Simulation summary

(100) face of silicon, 2×1 reconstructed and covered with one hydrogen per dimer atom, after 6.8 hydrogen atoms per square nanometer are swapped for fluorine, recoil ejection of F from the surface, momentum imparted along the outward normal to the topmost atom, F, held to the surface by 1 F-Si bond, 1.18 nm² surface cell at 0 K
functional: r²SCAN
remark: Bader's method divides the host's own bonds unreliably
average QTAIM charge of the Si atoms directly bonded to it before the impulse: 0.82 e